At the r2SCAN+rVV10 level, Fe3SnSe2 (P63/mmc) (remark: without LO-TO splitting) shows a top zone-centre optical mode of 285 1/cm.
At the PBEsol+D3(BJ) level, AgSbS<sub>2</sub> (P4mm) (remark: without LO-TO splitting) shows a top zone-centre optical mode of 280 1/cm.
According to PET-OMat-S (machine-learned potential), CsKGe<sub>2</sub>Bi<sub>2</sub> (P3m1) (remark: without LO-TO splitting) has a top zone-centre optical mode of 167 1/cm.
According to PET-MAD-S 1.6+D3(BJ) (machine-learned potential), BaAt<sub>2</sub> (P-3m1) (remark: without LO-TO splitting) has a top zone-centre optical mode of 90 1/cm.
At the PET-OMat-S (machine-learned potential) level, Ru<sub>3</sub>Nb<sub>2</sub>Ta<sub>3</sub> (Cmmm) (remark: without LO-TO splitting) shows a top zone-centre optical mode of 221 1/cm.
At the PET-OMat-S (machine-learned potential) level, InSbS3Se (P1) (remark: without LO-TO splitting) shows a top zone-centre optical mode of 352 1/cm.
According to SevenNet-0 (machine-learned potential), Cd2Ti2SnO8 (C2/m) (remark: without LO-TO splitting) has a top zone-centre optical mode of 642 1/cm.
At the DFT (PBEsol) level, filled beta-cristobalite-type TaCsN<sub>2</sub> (Fd-3m) (remark: without LO-TO splitting) shows a top zone-centre optical mode of 1121 1/cm.
At the MACE-MPA-0 (machine-learned potential) level, NiPtW<sub>6</sub> (P4/mmm) (remark: without LO-TO splitting) shows a top zone-centre optical mode of 139 1/cm.
At the MACE-MPA-0 (machine-learned potential) level, Zn<sub>2</sub>Ge<sub>2</sub>As<sub>3</sub>P (C2) (remark: without LO-TO splitting) shows a top zone-centre optical mode of 332 1/cm.
At the DFT (PBEsol) level, Cu<sub>3</sub>CoSc<sub>4</sub> (P4/mmm) (remark: without LO-TO splitting) shows a top zone-centre optical mode of 278 1/cm.
At the SevenNet-l3i5 (machine-learned potential) level, EuCo2Sb2 (I4/mmm, no. 139) (remark: without LO-TO splitting) shows a top zone-centre optical mode of 191 1/cm.
At the PET-OMat-S (machine-learned potential) level, Co<sub>2</sub>LaGeSb (P4/nmm) (remark: without LO-TO splitting) shows a top zone-centre optical mode of 245 1/cm.
According to PET-OMAD-S (machine-learned potential), GaLiLa (P6<sub>3</sub>/mmc) (remark: without LO-TO splitting) has a top zone-centre optical mode of 346 1/cm.
At the PET-OMat-S+D3(BJ) (machine-learned potential) level, C26H10N4 (P-1) (at 4 GPa) (remark: without LO-TO splitting) shows a top zone-centre optical mode of 3182 1/cm.
At the GFN1-xTB (tight binding) level, Al2PAs (R3m) (remark: without LO-TO splitting) shows a top zone-centre optical mode of 393 1/cm.